W3Mn20C6 (space group Fm-3m) / GGA-PBE / formation energy -0.06 eV/atom
AgLiH2O2 (space group Pm) / GGA-PBE (remark: doubtful: it includes the strain energy of another functional's geometry) / formation energy -0.92 eV/atom
SnZnO2 (space group P-4m2) / GGA-PBE / formation energy -1.14 eV/atom
FeMn7C2 (space group P4/mmm) / LDA (remark: doubtful) / formation energy 0.01 eV/atom
ordered Ta0.5Nb0.5Te4 (space group P422) / LDA / formation energy -0.25 eV/atom
RhAgCuIn (space group Pmmm) / GGA-PBEsol / formation energy -0.14 eV/atom
ordered Sn0.5Ge0.5S (space group Pm) / rVV10 / formation energy -0.48 eV/atom
Co5Mo3 (space group R32) / PET-OMat-S (machine-learned potential) / formation energy 0.13 eV/atom
TaC (space group F-43m) / RPBE / formation energy -0.15 eV/atom; vs experiment: TaC (cubic, Fm-3m): formation enthalpy -0.7395 eV/atom (298 K)
Na2CdSe2O6 (space group R-3m) / GGA-PBEsol (remark: doubtful: it includes the strain energy of another functional's geometry) / formation energy -1.24 eV/atom
SnGeRhVTe6, sheet / optB86b-vdW (remark: doubtful: it includes the strain energy of another functional's geometry) / formation energy -0.06 eV/atom
NbVMoO8 (space group Cm) / GGA-PBEsol / formation energy -2.31 eV/atom
Cs2LiSbI6 (space group Fm-3m) / GGA-PBEsol / formation energy -1.20 eV/atom
ordered Sn0.5Ge0.5O2 (space group Pnc2) / SevenNet-0 (machine-learned potential) / formation energy -1.62 eV/atom
ordered W0.5Mo0.5Al5 (space group P312) / GGA-PBEsol / formation energy -0.20 eV/atom
ordered WSe1.5Te0.5 (space group P3m1), ordering with P3m1 symmetry, 15% of pairs unlike / rev-vdW-DF2 / formation energy -0.40 eV/atom
VN (space group P63/mmc), initialized in the P63/mmc phase / r²SCAN (remark: doubtful: it includes the strain energy of another functional's geometry) / formation energy -1.28 eV/atom; vs experiment: VN (B1, Fm-3m): formation enthalpy -217.3 kJ/mol
ordered Mg0.25Zn0.75Te (space group P63mc) / LDA (remark: doubtful: it includes the strain energy of another functional's geometry) / formation energy -0.36 eV/atom
ZnGeN2 (space group R3m) / PW91 / formation energy -0.21 eV/atom
ordered PbZr0.5Ti0.5O3 (space group P4mm) / LDA / formation energy -2.74 eV/atom
ordered MoSe0.5Te1.5 (space group P-6m2), ordering with P3m1 symmetry, 15% of pairs unlike / LDA (remark: doubtful: it includes the strain energy of another functional's geometry) / formation energy -0.37 eV/atom
SnTeO5 (space group Amm2) / GGA-PBEsol / formation energy -1.03 eV/atom
ordered CsTa0.5Nb0.5O3 (space group P4/mmm) / GGA-PBE / formation energy -2.32 eV/atom
Cd6S2Se3Te (space group P3m1) / r²SCAN (remark: doubtful: it includes the strain energy of another functional's geometry) / formation energy -0.72 eV/atom
ordered CdS0.25Se0.25Te0.5 (space group Pm) / r²SCAN / formation energy -0.65 eV/atom
WMoN2Br2 (space group P-6m2) / GGA-PBE / formation energy 0.36 eV/atom
Cd2ReC2 (space group Imm2) / GGA-PBE (remark: doubtful: it includes the strain energy of another functional's geometry) / formation energy 1.05 eV/atom
NaHHf2O5 (space group Cm) / PBE+D3(BJ) / formation energy -2.67 eV/atom
B2NP (space group P-3m1) / LDA / formation energy 0.94 eV/atom
AuFeV2O7 (space group C2) / GGA-PBE / formation energy -1.70 eV/atom
MnVF5 (space group C2/c) / PBE+U / formation energy -3.12 eV/atom
ordered Mg0.4Hg0.2Zn0.4O (space group R3m) / PW91 / formation energy -1.72 eV/atom